First-principles data

According to r2SCAN on r2SCAN+rVV10 geometries, a C atom (bonded to 3 H and N; C-N 1.47 Å; one of 9 alike) of intact adsorbed Ta(NMe2)5 on bare β-Si3N4(0001) (coverage 0.67 per nm²) (remark: the surface is metastable, as it has a lower form; at best metastable, as a reacted form is lower) has a ground-state Bader charge of C of 0.38 e, a final-state Bader charge of C, including the core-hole charge of -0.75 e, a core-hole-induced increase in the adsorbate's Bader electron count (overestimates CT) of 0.21 and a max–min spread in initial-state C 1s chemical shifts among like atoms of 0.71 eV.

According to HSE06 on r2SCAN geometries, an O atom (bonded to 1 Ga and 3 Zn; 3.25 Å from the defect) at an O vacancy holding one H (charge -1; as H on metal; the missing O was bonded to 4 Zn; nearest metals Zn at 1.7 Å, Zn at 2.0 Å, Zn at 2.3 Å, Zn at 2.7 Å and Zn at 3.3 Å) in amorphous oxide of Ga and Zn in the atomic ratio 1:2 (remark: such values missed their lab check; a learned potential made the glass; it may ionize in a larger cell; metals trap two of the electrons, and in HSE06 such forms are almost never as stable as charge +1; includes a lasting rearrangement of the glass) has a NQCC C_Q for ¹⁷O of -3.46 MHz.

At the PBEsol on rescaled r2SCAN geometries level, interstitial iodine diffusion in cubic aluminium (space group Fm-3m, no. 225) (at rest I takes a site of Al and pushes that atom out) (remark: not checked against measurements; the small cell strains the interstitial, raising its energy; the small cell strains the saddle, raising its energy; a lower path may have been missed; reaching this path from the most stable site may cost more) shows a classical energy barrier to three-dimensional migration (no ZPE) of 0.89 eV and a ZPE-corrected 3D migration barrier (ZPE from r2SCAN) of 0.89 eV.

According to r2SCAN on HSE06 geometries, lithium replacing magnesium complexed with gallium replacing magnesium in B1 magnesia (charge +1, spin 1/2, about Cs symmetry, nucleus: O with 1 Ga at 1.99 Å, 4 Mg at 2.08 to 2.18 Å and 1 Li at 2.18 Å, 3.0 Å from the atom with the most spin, mean of 2 alike) (remark: HSE06, which gave the structure, may spread the hole too far) has a ¹⁷O quadrupole coupling constant of -2.81 MHz and a net unpaired spin inside the atomic Voronoi polyhedron of 0.021 electrons.